DFT results

ZnB2C8N8 (P-3m1), (0001) surface
functional: r²SCAN+rVV10
ionization potential: 10.08 eV

Hg4STe3 (P-4m2), (110)-oriented surface
functional: r²SCAN
ionization potential: 5.30 eV

CdO4Sr3 (R-3c), (0001)-oriented surface
functional: r²SCAN
ionization potential: 3.31 eV

Mg2OTe (Pmmn), (001) surface
functional: r²SCAN
ionization potential: 5.35 eV

MgHgTe2 (R3m), (11-20) surface
functional: r²SCAN+rVV10
ionization potential: 5.51 eV

SbO(AsO4) (P212121), (001) surface
functional: r²SCAN
ionization potential: 8.61 eV

ReO3-type aluminium trifluoride, (210)-oriented surface
functional: r²SCAN
ionization potential: 9.95 eV

In3PTe3 (Pmn21), (110)-oriented surface
functional: r²SCAN+rVV10
ionization potential: 5.62 eV

monoclinic bismuth iron molybdate, (110)-oriented surface
functional: r²SCAN+U
ionization potential: 8.17 eV

Cs2PtF6 (caesium hexafluoroplatinate(IV)) (P-3m1), (0001)-oriented surface
functional: r²SCAN+rVV10
ionization potential: 6.19 eV

InIrO6Sr3 (R-3c), (11-20)-oriented surface
functional: r²SCAN
ionization potential: 2.19 eV

AlInSe4Zn (I-4), (100)-oriented surface
functional: r²SCAN+rVV10
ionization potential: 6.11 eV

MgHg2Te3 (Imm2), (010) surface
functional: r²SCAN+rVV10
ionization potential: 5.54 eV

HLaS (P63/mmc), (10-10)-oriented surface
functional: r²SCAN
ionization potential: 5.47 eV

monoclinic dibarium magnesium disilicate, (110)-oriented surface
functional: r²SCAN+rVV10
ionization potential: 5.94 eV

Ca3HgO4 (Pmmn), (021) surface
functional: r²SCAN
ionization potential: 3.62 eV

AlGa2InO6 (P-1), (010)-oriented surface
functional: r²SCAN
ionization potential: 6.76 eV

N3PSi (P21), (10-1)-oriented surface
functional: r²SCAN
ionization potential: 7.04 eV

O9Ti4Tl2 (C2/m), (100)-oriented surface
functional: r²SCAN
ionization potential: 5.78 eV

Pb3O4 (trilead tetraoxide) (Pbam), (110)-oriented surface
functional: r²SCAN
ionization potential: 5.51 eV

Li3O6SbZn2 (C2/m), (11-1)-oriented surface
functional: r²SCAN
ionization potential: 6.35 eV

K2PdBi2 (Cmcm), (010) surface
functional: r²SCAN+rVV10
ionization potential: 2.82 eV

In5Se5Br (Pmn21), (010) surface
functional: r²SCAN
ionization potential: 5.30 eV

elemental silicon-I, (100)-oriented surface
functional: r²SCAN
ionization potential: 5.11 eV
experimental value: ionisation energy = 5.11 eV (single crystal, (100) face, photoelectric yield threshold)